Relaxed structures from a DFT study of As on Ga's site at the P core of the Lomer edge dislocation in GaP (F-43m)

They can include metastable forms and reference structures, such as a clean host or a free molecule. Learned potentials proposed many of the starting structures, and made any amorphous part.

The defect in the dipole's cell (AsGa279P280), relaxed in r2SCAN:
560
Lattice="19.1433 -19.3605 -1.9294 19.1434 19.3605 1.9258 0 0 15.4207" pbc="T T T"
Ga 19.186 -17.298 0.002
P 17.384 -15.861 0.004
P 21.197 -15.918 0
Ga 19.656 -11.774 0
Ga 23.491 -11.807 0
Ga 15.905 -11.679 -0.001
Ga 12.145 -11.518 -0.002
P 25.489 -10.458 0
P 21.59 -10.391 -0.001
P 10.208 -10.265 -0.001
P 14.075 -10.27 -0.001
P 17.816 -10.344 -0.001
Ga 8.299 -6.422 0
Ga 12.117 -6.422 0
Ga 15.863 -6.319 0
Ga 19.577 -6.23 0
Ga 23.428 -6.216 0.001
Ga 27.336 -6.136 -0.021
Ga 31.367 -6.137 -0.021
P 10.208 -5.164 0
P 6.466 -5.029 0
P 13.95 -5.03 0
P 17.644 -4.845 -0.002
P 21.446 -4.831 -0.003
P 25.317 -4.769 -0.011
P 33.385 -4.769 -0.011
P 29.352 -4.694 -0.035
Ga 8.998 -1.193 0
Ga 11.417 -1.193 0
Ga 5.34 -0.792 0.001
Ga 15.075 -0.791 0
Ga 1.497 -0.713 0.003
Ga 18.919 -0.713 0.001
Ga 22.787 -0.664 0.003
Ga 35.916 -0.664 0.001
Ga 26.688 -0.558 -0.007
Ga 32.015 -0.557 -0.007
P 18.798 -18.649 1.926
Ga 21.402 -14.552 1.928
Ga 17.591 -14.506 1.931
P 23.41 -13.2 1.928
P 19.548 -13.139 1.928
P 15.835 -13.004 1.927
Ga 10.208 -8.974 1.927
Ga 14.064 -8.977 1.927
Ga 17.817 -9.005 1.928
Ga 21.591 -9.002 1.927
Ga 25.478 -9.022 1.925
Ga 29.351 -9.023 1.921
P 8.276 -7.712 1.928
P 12.14 -7.712 1.927
P 15.941 -7.633 1.928
P 19.681 -7.597 1.928
P 23.52 -7.616 1.928
P 27.412 -7.554 1.921
Ga 10.208 -3.884 1.927
Ga 6.581 -3.721 1.928
Ga 13.834 -3.721 1.927
Ga 17.455 -3.487 1.926
Ga 21.271 -3.455 1.925
Ga 25.207 -3.375 1.921
Ga 33.496 -3.375 1.921
Ga 29.351 -3.196 1.892
P 8.453 -2.43 1.927
P 11.963 -2.431 1.928
P 4.926 -2.13 1.927
P 15.489 -2.13 1.926
P 19.272 -2.066 1.926
P 23.127 -2.033 1.923
P 35.575 -2.033 1.922
P 27.131 -1.923 1.907
P 31.572 -1.923 1.907
Ga 7.866 1.833 1.929
Ga 12.55 1.833 1.928
Ga 3.898 2.014 1.93
Ga 16.518 2.014 1.928
Ga 20.373 2.062 1.93
Ga 24.149 2.129 1.935
Ga 34.554 2.13 1.934
Ga 27.702 2.552 1.912
Ga 31.002 2.552 1.912
P 10.208 2.989 1.928
P 5.998 3.333 1.928
P 14.418 3.333 1.928
P 18.362 3.442 1.928
P 22.175 3.499 1.931
P 25.759 3.756 1.924
P 32.944 3.757 1.924
P 29.352 4.101 1.92
Ga 8.268 7.418 1.928
Ga 12.148 7.418 1.928
Ga 16.068 7.553 1.928
Ga 19.904 7.586 1.928
Ga 23.654 7.681 1.926
Ga 27.414 7.842 1.925
P 10.208 8.885 1.929
P 14.071 8.903 1.929
P 17.969 8.969 1.928
P 21.743 9.016 1.926
P 25.485 9.09 1.926
Ga 23.696 13.042 1.927
Ga 16.132 13.144 1.93
Ga 19.982 13.13 1.928
P 18.113 14.529 1.925
P 21.915 14.515 1.926
Ga 27.375 -6.115 3.849
Ga 31.328 -6.115 3.848
P 29.351 -4.644 3.83
Ga 26.776 -0.581 3.848
Ga 31.927 -0.581 3.848
P 28.231 1.283 3.85
P 30.472 1.283 3.85
Ga 29.352 5.349 3.849
Ga 19.176 -17.303 3.854
P 17.371 -15.872 3.853
P 21.191 -15.921 3.854
Ga 19.658 -11.772 3.854
Ga 23.495 -11.802 3.854
Ga 15.904 -11.68 3.854
Ga 12.144 -11.52 3.855
P 25.493 -10.45 3.854
P 21.592 -10.389 3.855
P 10.208 -10.265 3.855
P 14.073 -10.271 3.855
P 17.816 -10.345 3.855
Ga 8.298 -6.421 3.855
Ga 12.118 -6.42 3.854
Ga 15.867 -6.317 3.854
Ga 19.585 -6.226 3.854
Ga 23.442 -6.208 3.853
P 10.208 -5.164 3.855
P 6.463 -5.029 3.855
P 13.952 -5.029 3.855
P 17.651 -4.845 3.854
P 21.46 -4.83 3.853
P 25.346 -4.769 3.851
P 33.357 -4.769 3.851
Ga 8.998 -1.192 3.855
Ga 11.418 -1.192 3.855
Ga 5.331 -0.793 3.856
Ga 15.084 -0.793 3.854
Ga 1.479 -0.716 3.856
Ga 18.937 -0.716 3.854
Ga 22.821 -0.672 3.853
Ga 35.882 -0.672 3.851
P 7.43 0.516 3.855
P 12.985 0.516 3.854
P 3.528 0.666 3.856
P 16.887 0.666 3.854
P 20.761 0.712 3.853
P 24.647 0.782 3.852
P 34.056 0.783 3.85
Ga 10.208 4.455 3.856
Ga 6.156 4.717 3.856
Ga 14.26 4.716 3.856
Ga 18.157 4.808 3.856
Ga 21.969 4.854 3.858
Ga 25.662 5.08 3.851
Ga 33.041 5.08 3.851
P 8.249 5.975 3.856
P 12.166 5.975 3.856
P 16.149 6.16 3.857
P 20.011 6.221 3.856
P 23.725 6.356 3.853
P 27.421 6.559 3.852
P 31.282 6.559 3.851
Ga 14.081 10.338 3.854
Ga 17.968 10.358 3.856
Ga 21.743 10.355 3.855
Ga 25.495 10.383 3.854
P 16.04 11.744 3.857
P 23.618 11.727 3.854
P 12.148 11.806 3.85
P 19.878 11.763 3.856
Ga 18.289 15.905 3.853
Ga 22.104 15.873 3.854
P 20.287 17.295 3.853
P 18.798 -18.649 5.781
Ga 21.403 -14.552 5.779
Ga 17.591 -14.507 5.777
P 23.411 -13.199 5.78
P 19.548 -13.14 5.779
P 15.835 -13.005 5.782
Ga 10.208 -8.973 5.782
Ga 14.065 -8.976 5.781
Ga 17.819 -9.004 5.781
Ga 21.595 -8.999 5.781
Ga 25.484 -9.017 5.78
Ga 29.351 -9.022 5.78
P 8.275 -7.711 5.782
P 12.14 -7.711 5.782
P 15.943 -7.632 5.781
P 19.684 -7.595 5.781
P 23.526 -7.611 5.781
P 27.418 -7.551 5.78
Ga 10.208 -3.884 5.782
Ga 6.58 -3.72 5.782
Ga 13.836 -3.72 5.782
Ga 17.459 -3.487 5.781
Ga 21.277 -3.455 5.781
Ga 25.215 -3.372 5.78
Ga 33.488 -3.372 5.78
Ga 29.352 -3.218 5.78
P 8.452 -2.43 5.782
P 11.963 -2.431 5.782
P 4.923 -2.131 5.783
P 15.492 -2.13 5.781
P 19.277 -2.067 5.781
P 23.135 -2.035 5.781
P 35.567 -2.035 5.78
P 27.146 -1.93 5.78
P 31.557 -1.93 5.78
Ga 7.863 1.832 5.782
Ga 12.553 1.832 5.782
Ga 3.893 2.012 5.783
Ga 16.523 2.012 5.782
Ga 20.383 2.057 5.781
Ga 24.17 2.112 5.781
Ga 34.533 2.113 5.779
Ga 27.701 2.561 5.78
Ga 31.002 2.561 5.78
P 10.208 2.988 5.783
P 5.995 3.332 5.783
P 14.42 3.332 5.782
P 18.368 3.439 5.782
P 22.189 3.488 5.781
P 25.759 3.76 5.78
P 32.945 3.76 5.78
P 29.352 4.107 5.78
Ga 8.27 7.424 5.782
Ga 12.146 7.423 5.782
Ga 16.065 7.558 5.782
Ga 19.902 7.588 5.782
Ga 23.655 7.68 5.781
Ga 27.416 7.84 5.781
P 10.208 8.894 5.781
P 14.067 8.91 5.783
P 17.967 8.971 5.783
P 21.743 9.016 5.782
P 25.486 9.089 5.781
Ga 23.692 13.044 5.781
Ga 19.974 13.134 5.782
Ga 16.118 13.152 5.782
P 18.099 14.531 5.781
P 21.908 14.516 5.781
Ga 19.186 -17.299 7.705
P 17.384 -15.862 7.703
P 21.197 -15.918 7.706
Ga 19.657 -11.774 7.707
Ga 23.494 -11.803 7.707
Ga 15.906 -11.68 7.709
Ga 12.145 -11.519 7.71
P 25.493 -10.451 7.707
P 21.592 -10.39 7.706
P 10.208 -10.265 7.709
P 14.075 -10.27 7.709
P 17.817 -10.345 7.708
Ga 8.298 -6.421 7.71
Ga 12.118 -6.42 7.709
Ga 15.867 -6.317 7.709
Ga 19.585 -6.226 7.708
Ga 23.442 -6.208 7.708
Ga 27.375 -6.115 7.712
Ga 31.328 -6.115 7.712
P 10.208 -5.164 7.709
P 6.463 -5.029 7.709
P 13.953 -5.029 7.709
P 17.651 -4.845 7.709
P 21.46 -4.83 7.709
P 25.346 -4.769 7.71
P 33.357 -4.769 7.709
P 29.351 -4.644 7.73
Ga 8.998 -1.192 7.709
Ga 11.418 -1.192 7.709
Ga 5.331 -0.793 7.71
Ga 15.084 -0.793 7.709
Ga 1.479 -0.716 7.71
Ga 18.937 -0.716 7.709
Ga 22.821 -0.672 7.709
Ga 35.882 -0.672 7.708
Ga 26.776 -0.581 7.713
Ga 31.927 -0.581 7.712
P 7.43 0.515 7.71
P 12.985 0.515 7.709
P 3.528 0.666 7.71
P 16.887 0.666 7.709
P 20.761 0.711 7.709
P 24.647 0.782 7.71
P 34.056 0.783 7.709
P 28.231 1.283 7.711
P 30.472 1.283 7.71
Ga 10.208 4.457 7.709
Ga 6.157 4.718 7.709
Ga 14.259 4.718 7.709
Ga 18.156 4.808 7.708
Ga 21.968 4.853 7.704
Ga 25.662 5.079 7.71
Ga 33.041 5.08 7.709
Ga 29.352 5.348 7.712
P 8.251 5.978 7.709
P 12.165 5.978 7.709
P 16.148 6.161 7.709
P 20.011 6.22 7.707
P 23.725 6.355 7.708
P 27.421 6.558 7.709
P 31.282 6.558 7.709
Ga 14.075 10.344 7.709
Ga 17.964 10.361 7.709
Ga 21.74 10.357 7.708
Ga 25.494 10.384 7.708
P 16.033 11.749 7.709
P 23.616 11.728 7.708
P 12.141 11.81 7.71
P 19.875 11.765 7.709
Ga 18.282 15.906 7.709
Ga 22.1 15.873 7.709
P 20.282 17.294 7.709
P 18.82 -18.642 9.634
Ga 21.404 -14.552 9.634
Ga 17.592 -14.506 9.634
P 23.411 -13.2 9.634
P 19.55 -13.139 9.635
P 15.836 -13.004 9.637
Ga 10.208 -8.974 9.637
Ga 14.065 -8.977 9.636
Ga 17.817 -9.005 9.635
Ga 21.591 -9.003 9.634
Ga 25.478 -9.022 9.636
Ga 29.351 -9.023 9.64
P 8.276 -7.712 9.637
P 12.14 -7.712 9.636
P 15.942 -7.633 9.636
P 19.681 -7.598 9.634
P 23.52 -7.617 9.633
P 27.412 -7.554 9.64
Ga 10.208 -3.884 9.637
Ga 6.581 -3.721 9.637
Ga 13.834 -3.721 9.636
Ga 17.455 -3.487 9.636
Ga 21.271 -3.456 9.637
Ga 25.207 -3.375 9.64
Ga 33.496 -3.375 9.639
P 8.453 -2.431 9.636
P 11.963 -2.431 9.637
P 4.926 -2.13 9.638
P 15.489 -2.13 9.637
P 19.272 -2.066 9.637
P 23.127 -2.034 9.638
P 35.575 -2.033 9.637
Ga 7.866 1.833 9.636
Ga 12.55 1.833 9.636
Ga 3.898 2.014 9.636
Ga 16.518 2.014 9.634
Ga 20.373 2.062 9.633
Ga 24.149 2.129 9.627
Ga 34.554 2.13 9.625
Ga 27.702 2.552 9.648
Ga 31.002 2.552 9.648
P 10.208 2.989 9.636
P 5.999 3.333 9.636
P 14.417 3.333 9.636
P 18.362 3.442 9.635
P 22.175 3.498 9.631
P 25.759 3.756 9.637
P 32.944 3.757 9.636
P 29.352 4.101 9.641
Ga 8.27 7.423 9.637
Ga 12.146 7.423 9.637
Ga 16.065 7.557 9.636
Ga 19.903 7.586 9.635
Ga 23.653 7.681 9.635
Ga 27.414 7.841 9.636
P 10.208 8.894 9.639
P 14.067 8.909 9.636
P 17.968 8.969 9.635
P 21.742 9.016 9.635
P 25.484 9.09 9.635
Ga 23.692 13.044 9.635
Ga 19.974 13.134 9.636
Ga 16.117 13.152 9.637
P 18.099 14.531 9.637
P 21.908 14.515 9.636
Ga 29.352 -3.196 9.668
P 27.131 -1.923 9.653
P 31.572 -1.923 9.653
Ga 19.188 -17.298 11.564
P 17.385 -15.862 11.564
P 21.199 -15.917 11.563
Ga 19.656 -11.774 11.563
Ga 23.491 -11.807 11.562
Ga 15.906 -11.679 11.564
Ga 12.146 -11.518 11.564
P 25.489 -10.458 11.561
P 21.591 -10.391 11.563
P 10.208 -10.265 11.565
P 14.075 -10.27 11.564
P 17.817 -10.344 11.564
Ga 8.299 -6.422 11.564
Ga 12.117 -6.422 11.564
Ga 15.863 -6.319 11.563
Ga 19.577 -6.23 11.562
Ga 23.428 -6.217 11.56
Ga 27.336 -6.136 11.582
Ga 31.366 -6.136 11.582
P 10.207 -5.164 11.565
P 6.466 -5.03 11.565
P 13.95 -5.03 11.564
P 17.644 -4.845 11.564
P 21.446 -4.831 11.565
P 25.317 -4.769 11.572
P 33.385 -4.769 11.571
P 29.351 -4.692 11.597
Ga 8.998 -1.193 11.564
Ga 11.417 -1.193 11.564
Ga 5.34 -0.792 11.564
Ga 15.075 -0.791 11.563
Ga 1.497 -0.713 11.563
Ga 18.919 -0.713 11.561
Ga 22.787 -0.664 11.559
Ga 35.916 -0.664 11.558
Ga 26.688 -0.557 11.567
Ga 32.015 -0.557 11.567
P 7.435 0.517 11.564
P 12.98 0.517 11.564
P 3.539 0.669 11.564
P 16.876 0.669 11.563
P 20.739 0.718 11.561
P 24.6 0.806 11.553
P 34.104 0.807 11.551
P 28.226 1.259 11.571
P 30.477 1.259 11.571
Ga 10.208 4.455 11.564
Ga 6.157 4.717 11.564
Ga 14.259 4.716 11.563
Ga 18.156 4.808 11.563
Ga 21.967 4.854 11.562
Ga 25.66 5.079 11.564
Ga 33.043 5.08 11.563
Ga 29.352 5.352 11.565
P 8.25 5.975 11.563
P 12.166 5.975 11.563
P 16.148 6.16 11.563
P 20.01 6.221 11.563
P 23.724 6.356 11.563
P 27.419 6.559 11.563
P 31.284 6.559 11.563
Ga 14.081 10.338 11.565
Ga 17.969 10.357 11.562
Ga 21.742 10.355 11.562
Ga 25.495 10.383 11.563
P 16.04 11.743 11.562
P 23.617 11.727 11.562
P 12.147 11.806 11.569
P 19.878 11.763 11.562
Ga 18.289 15.905 11.565
Ga 22.104 15.873 11.564
P 20.287 17.295 11.564
P 18.82 -18.642 13.494
Ga 21.403 -14.552 13.492
Ga 17.592 -14.506 13.493
P 23.41 -13.2 13.491
P 19.549 -13.139 13.492
P 15.836 -13.004 13.492
Ga 10.208 -8.974 13.492
Ga 14.064 -8.977 13.492
Ga 17.817 -9.005 13.492
Ga 21.589 -9.003 13.491
Ga 25.467 -9.035 13.491
P 8.276 -7.712 13.493
P 12.14 -7.711 13.492
P 15.941 -7.633 13.492
P 19.68 -7.596 13.491
P 23.518 -7.617 13.491
P 27.405 -7.58 13.491
Ga 10.208 -3.885 13.492
Ga 6.589 -3.723 13.493
Ga 13.826 -3.723 13.492
Ga 17.43 -3.489 13.491
Ga 21.208 -3.458 13.491
Ga 25.06 -3.362 13.491
Ga 33.642 -3.362 13.49
As 29.352 -3.15 13.492
P 8.457 -2.43 13.492
P 11.959 -2.431 13.493
P 4.941 -2.128 13.493
P 15.474 -2.128 13.492
P 19.233 -2.062 13.492
P 23.031 -2.025 13.491
P 35.672 -2.025 13.49
P 26.872 -1.891 13.49
P 31.832 -1.89 13.49
Ga 7.867 1.833 13.492
Ga 12.549 1.833 13.492
Ga 3.9 2.015 13.493
Ga 16.516 2.015 13.491
Ga 20.371 2.063 13.491
Ga 24.15 2.129 13.491
Ga 34.554 2.13 13.49
Ga 27.704 2.554 13.491
Ga 31 2.554 13.49
P 10.208 2.989 13.492
P 5.999 3.334 13.492
P 14.416 3.333 13.492
P 18.36 3.443 13.492
P 22.174 3.498 13.491
P 25.759 3.756 13.491
P 32.944 3.756 13.49
P 29.352 4.104 13.491
Ga 8.268 7.418 13.492
Ga 12.148 7.418 13.492
Ga 16.068 7.553 13.491
Ga 19.903 7.586 13.491
Ga 23.653 7.681 13.491
Ga 27.414 7.842 13.491
P 10.208 8.885 13.491
P 14.071 8.903 13.49
P 17.969 8.969 13.491
P 21.742 9.016 13.491
P 25.484 9.09 13.491
Ga 23.696 13.042 13.49
Ga 16.132 13.144 13.489
Ga 19.982 13.13 13.49
P 18.113 14.529 13.493
P 21.915 14.515 13.492
P 7.435 0.517 15.421
P 12.98 0.518 15.42
P 3.539 0.669 15.422
P 16.876 0.669 15.42
P 20.739 0.718 15.422
P 24.6 0.806 15.43
P 34.104 0.807 15.428
P 28.226 1.259 15.41
P 30.477 1.259 15.41
Ga 10.208 4.454 15.421
Ga 6.156 4.716 15.421
Ga 14.26 4.716 15.42
Ga 18.156 4.808 15.42
Ga 21.968 4.854 15.421
Ga 25.66 5.079 15.418
Ga 33.043 5.08 15.417
Ga 29.352 5.352 15.416
P 8.249 5.974 15.421
P 12.166 5.974 15.42
P 16.149 6.16 15.42
P 20.01 6.221 15.42
P 23.724 6.356 15.418
P 27.419 6.559 15.418
P 31.284 6.559 15.418
Ga 10.208 10.321 15.42
Ga 14.092 10.325 15.42
Ga 17.971 10.357 15.42
Ga 21.743 10.356 15.419
Ga 25.495 10.383 15.419
P 16.042 11.743 15.42
P 23.618 11.728 15.419
P 12.155 11.781 15.42
P 19.879 11.764 15.419
Ga 18.351 15.903 15.419
Ga 22.128 15.871 15.419
P 20.326 17.299 15.419
